First-principles data

1. Al<sub>2</sub>Si<sub>4</sub>O<sub>10</sub>(O<sub>2</sub>) in #2: r²SCAN+rVV10 3p-projected electron count per Al site in the occupied bands 0.6, aluminum 3p band centre (filled states only, valence band top at zero) -4.83 eV, 3p-projected electron count per Si site in the occupied bands 0.9, silicon 3p band centre (filled states only, valence band top at zero) -5.64 eV, 2p-projected electron count per O site in the occupied bands 5.1, oxygen 2p band centre (filled states only, valence band top at zero) -3.77 eV
2. MgMn6SiO12 in I41/acd: r²SCAN+U 3d-projected electron count per Mn site in the occupied bands 4.9, manganese 3d band centre (filled states only, valence band top at zero) -3.99 eV, 3p-projected electron count per Si site in the occupied bands 0.9, silicon 3p band centre (filled states only, valence band top at zero) -6.08 eV, 2p-projected electron count per O site in the occupied bands 5.1, oxygen 2p band centre (filled states only, valence band top at zero) -4.00 eV